Computed values

With transition-state theory on ωB97M-V//r2SCAN+rVV10, we obtain for the reaction O-H* + Sb(NMe2)3 → O-Sb(NMe2)2* + HNMe2 (first ligand exchange) on hydroxylated monoclinic-phase HfO₂ (-111), OH site density 2.3 per nm² terminal plus 2.3 per nm² bridging (lateral cell area of 1.31 nm²) (remark: r2SCAN+rVV10 missed its lab check on barriers; the barrier may be largely the molecule's release from another site) a log10 of the surface reaction rate constant in s⁻¹, starting from the adsorbed state, at 100 °C of 7.7, a log10 of the surface reaction rate constant in s⁻¹, starting from the adsorbed state, at 200 °C of 8.8, a log10 of the surface reaction rate constant in s⁻¹, starting from the adsorbed state, at 300 °C of 9.5 and a log10 of the surface reaction rate constant in s⁻¹, starting from the adsorbed state, at 400 °C of 10.0.

Calculations on a C atom (bonded to 3 H and C; one of 3 alike) of intact adsorbed (3-aminopropyl)triethoxysilane on H_fcc/Ru(0001) at θ_H = 1 (adsorbed at a surface density of 0.63 × 10¹⁴ per cm²) with PBEsol ΔSCF on r2SCAN+rVV10 geometries (remark: not checked against measurements; at best metastable, as a reacted form is lower) yield a core-level C 1s binding-energy shift (relative to C bonded to 3 H and C in gaseous APTES, after adding the adsorbate-free surface's work function) of -0.51 eV.

With DFT-r2SCAN, we obtain for Mn at the Σ3 (111)[1-10] symmetric tilt grain boundary (coherent twin) in fcc Ir (substituting for Ir, 5.21 solute atoms per nm²) a smallest distance between an manganese atom and any iridium atom of 2.70 angstrom, a Q_Bader of solute Mn of 0.98 e, a solute-induced expansion normal to the boundary (relative to the clean boundary) of -0.03 angstrom and a magnetic moment of the Mn solute of 3.36 μ_B.

Calculations on an ordered alloy with P substituting for 1 of 16 Cu atoms in copper (Fm-3m) (Cu₁₅P, neutral, Im-3m symmetry) with DFT-r2SCAN yield a mean lattice parameter ⟨a⟩ (host-cell basis) of 3.580 angstrom.

With LAK on r2SCAN geometries, we obtain for a Zn atom (neighbours O at 1.87, 1.92 and 2.00 Å; nearest metal Ga at 2.64 Å; 4.89 Å from the defect) at an O vacancy holding one H (charge 0; as H on metal; the missing O was bonded to 2 Ga and 2 Zn; nearest metals Ga at 1.8 Å, Zn at 1.8 Å, Zn at 2.5 Å, Ga at 2.6 Å and Zn at 3.3 Å) in amorphous In-Ga-Zn oxide (In:Ga:Zn = 1:1:4) (remark: not checked against measurements; a learned potential made the glass; it may ionize in a larger cell; the isotropic part lacks core polarization; this form is never the stable one in HSE06) a ⁶⁷Zn isotropic hyperfine parameter A_iso of 96.0 MHz, a ⁶⁷Zn hyperfine principal value (smallest in magnitude) of 85.0 MHz, a principal value of A(⁶⁷Zn) with the second-largest magnitude of 86.0 MHz and a ⁶⁷Zn hyperfine tensor eigenvalue of greatest magnitude of 116 MHz.

Calculations on a N–vacancy defect pair (N_P–V_P) in indium phosphide (charge 0, spin 1/2, about C1 symmetry, nucleus: P with 4 In at 2.54 to 2.58 Å, 6.64 Å from the atom with the most spin) with PBEsol on HSE06 geometries (remark: this charge is never the stable one) yield a spin density integrated over the atom's Voronoi cell of 0.022 electrons.

Calculations on a Ti atom occupying a Hf lattice site (Ti_Hf) in hafnium silicate (I4₁/amd) (total magnetic moment 0 μB for q = 0 and 1 μB for q = -1) with DD-r2SCAN yield an E(0/−1) - E_VBM of 4.20 eV and an E_CBM - E(0/−1) of 4.38 eV.

With DFT-r2SCAN, we obtain for an O atom (bonded to 2 In and 2 Ga; 3.04 Å from the defect) at interstitial H (charge -1; as a hydroxyl; nearest metals Ga at 2.4 Å, In at 2.5 Å, In at 2.6 Å, In at 2.6 Å and In at 2.9 Å) in amorphous In-Ga oxide (In:Ga = 2:1) (remark: not checked against measurements; a learned potential made the glass; it may ionize in a larger cell; metals trap two of the electrons, and in HSE06 such forms are almost never as stable as charge +1; without the cell's charged background, about 0.2 eV higher per unit of positive charge; with the core hole its sign may differ) an initial-state O 1s core-level binding energy shift relative to the O average in the defect-free film of 0.24 eV and an initial-state O 1s core-level shift (CLS) from the same atom's binding energy in the pristine structure of -0.01 eV.

Calculations on O-deficient site (V_O) with added N close to the a-HfO₂/a-InGa₃Zn₂O₈ interface (1.0 Å from interface 1 on the amorphous HfO₂ side) with DFT-HSE06 (remark: one site in one model; the defect moves or rebonds away from this site) yield an atomic charge of N in the intrinsic atomic orbital basis, charge state +4 of 0.12 e.

With DD-r2SCAN + one-dimensional multiphonon theory with HSE06 coupling, we obtain for a C atom occupying an O lattice site (C_O) in HZO (Pc) (2Hf+2Zr-coordinated O site (mean 2.19 Å), net spin polarization 0 μB in the +2 charge state and 1 μB in the +1 charge state, +2 state taken in its metastable configuration) (remark: one charge is never the lowest (negative U); the host also self-traps holes; such values missed their lab check badly, and real capture can be far faster) a direct MPE hole capture cross section at 300 K (initial charge +1) of 7.1e-23 cm².

Calculations on an O atom (bonded to 2 Ga and 1 Zn; 2.81 Å from the defect) at interstitial H (charge -1; as H on metal; nearest metals Ga at 1.6 Å, Zn at 1.7 Å, Zn at 2.7 Å, Ga at 2.7 Å and Ga at 3.2 Å) in Ga-Zn-O in the amorphous phase (Ga:Zn at. ratio 1:1) with DFT-r2SCAN (remark: such values missed their lab check; a learned potential made the glass; usually not the lowest form at this charge; includes a lasting rearrangement of the glass) yield an oxygen-17 quadrupolar coupling C_Q of 5.90 MHz and a ηQ of 0.48.

With PBE0-D3(BJ)//ωB97X-D3(BJ), we obtain for the gas-phase dissociative electron attachment e⁻ + Ti(vinyl)(NMe2)3 → Ti(vinyl)(NMe2)2 + NMe2⁻ (remark: not checked against measurements) a 0 K thermochemical threshold energy of 2.90 eV.